{"formula": "Rh(hfac)(CO)2* → Rh(hfac)(CO)* + CO* on Rh(111) with 7.6 H atoms nm⁻² preadsorbed", "case": "1.57 nm² cell, hfac: hexafluoroacetylacetonate", "xc": "optB88-vdW//rev-vdW-DF2", "remark": "the same calculation in rev-vdW-DF2 missed its lab check on clean surfaces' barriers; the barrier may be too high, as the path starts above the reactants' lowest state", "transition-state energy relative to the adsorbed reactant [eV]": 0.32, "transition-state level on the energy profile, with the gas-phase reactant as zero [eV]": -2.78, "transition-state energy relative to that on the clean surface, both referenced to the gas phase [eV]": 0.26}
{"formula": "N(CH3)2 dissociation step Mo((CH3)3CN)2(N(CH3)2)2* → Mo((CH3)3CN)2(N(CH3)2)* + N(CH3)2* on Mo(321), CO precoverage 5.4 nm⁻²", "case": "1.67 nm² cell", "xc": "RPBE//rev-vdW-DF2", "remark": "the barrier may be far too high, as the path may not begin at the reactant's lowest pose; the reactant is unbound in this method, so this means little", "transition-state energy relative to the adsorbed reactant [eV]": 0.96}